Calculated properties

DFT (PBEsol) predicts that the (010) Mn₂Co₃Si surface in Cmmm (17.9 Å thick film) has a mean distance to the nearest neighbour of 2.370 Å, a distance between the film's outermost nuclei of 16.06 Å and a shortest distance between two atoms of 2.295 Å.